vdW-DF2 gives a neutral H interstitial in Sn2Ge3SiN8 (R3m) (28-atom cell, from the pure elements) (remark: doubtful: it includes the strain energy of another functional's geometry) a ΔEf of 1.9 eV.